Calculated properties

cerium(IV) silicate (CeSiO4) in No. 141, (100)-oriented surface, 10.5 Å thick
functional: r2SCAN
specific surface energy: 0.8 J/m²

Ag2In3 in No. 127, (100)-oriented surface, 7.5 Å thick
functional: PBEsol
specific surface energy: 0.6 J/m²

TiRu2Pt2Al3 in P4mm, (110) surface, 8.7 Å film
functional: r2SCAN
specific surface energy: 1.8 J/m²

Al5P3AsSb in No. 160, (11-20)-oriented surface, 4.0 Å thick
functional: PBEsol
specific surface energy: 0.7 J/m²

B2 ScZn, (110)-oriented surface, 11.7 Å thick
functional: r2SCAN
specific surface energy: 1.4 J/m²

Y3CoAl3Sn2 in No. 189, (10-10)-oriented surface, 12.4 Å thick
functional: LDA
remark: doubtful: it includes the strain energy of another functional's geometry
specific surface energy: 1.3 J/m²

NbPd2 in No. 139, (100)-oriented surface, 5.0 Å thick
functional: PBEsol
specific surface energy: 2.5 J/m²

Rb2CdF2Cl2 in No. 139, (100)-oriented surface, 4.6 Å thick
functional: PET-MAD-S 1.6 (machine-learned potential)
specific surface energy: 0.3 J/m²

tantalum diboride (TaB2) in No. 141, (100)-oriented surface, 6.4 Å thick
functional: HISS
remark: doubtful: it includes the strain energy of another functional's geometry
specific surface energy: 2.7 J/m²

Pd8InGa2 in No. 71, (001)-oriented surface, 12.1 Å thick
functional: r2SCAN
specific surface energy: 1.5 J/m²

Sc5RuAl4 in No. 123, (110)-oriented surface, 7.0 Å thick
functional: r2SCAN
specific surface energy: 1.6 J/m²

BaLaTe2 in No. 166, (11-20)-oriented surface, 4.6 Å thick
functional: r2SCAN
specific surface energy: 0.6 J/m²

MgCN2 in I-42d, (110) surface, 9.5 Å film
functional: MS1
remark: doubtful: it includes the strain energy of another functional's geometry
specific surface energy: 0.4 J/m²

TaNi4Ga in C2/m, (100) surface, 4.2 Å film
functional: optB88-vdW
remark: doubtful: it includes the strain energy of another functional's geometry
specific surface energy: 2.1 J/m²

hexagonal Fe3Ge, (10-11)-oriented surface, 15.1 Å thick
functional: PBEsol
specific surface energy: 2.3 J/m²

La2Au4Ag3 in No. 69, (001)-oriented surface, 21.7 Å thick
functional: r2SCAN+SOC
remark: doubtful: it includes the strain energy of another functional's geometry
specific surface energy: 0.9 J/m²

PdHg in No. 198, (110)-oriented surface, 11.0 Å thick
functional: r2SCAN+SOC
remark: doubtful: it includes the strain energy of another functional's geometry
specific surface energy: 0.9 J/m²

In3Ga2As2Sb3 in No. 119, (100)-oriented surface, 8.7 Å thick
functional: HISS
remark: doubtful: it includes the strain energy of another functional's geometry
specific surface energy: 0.5 J/m²

ZrNiSi in No. 44, (100)-oriented surface, 9.8 Å thick
functional: HSE06
remark: doubtful: it includes the strain energy of another functional's geometry
specific surface energy: 2.3 J/m²

B5PAs2Sb2 in No. 44, (010)-oriented surface, 5.2 Å thick
functional: MS-PBEl
remark: doubtful: it includes the strain energy of another functional's geometry
specific surface energy: 1.3 J/m²

CaMg3Cu3 in No. 176, (0001)-oriented surface, 6.3 Å thick
functional: HSE03
remark: doubtful: it includes the strain energy of another functional's geometry
specific surface energy: 0.9 J/m²

Mg2LaAu4Zn in No. 166, (11-20)-oriented surface, 9.0 Å thick
functional: r2SCAN+D3(BJ)-ATM
remark: doubtful: it includes the strain energy of another functional's geometry
specific surface energy: 1.1 J/m²

SnSi4C in No. 44, (100)-oriented surface, 3.6 Å thick
functional: PBEsol
specific surface energy: 0.9 J/m²

VPdS2 in No. 187, (11-20)-oriented surface, 6.1 Å thick
functional: r2SCAN+SOC
remark: doubtful: it includes the strain energy of another functional's geometry
specific surface energy: 1.1 J/m²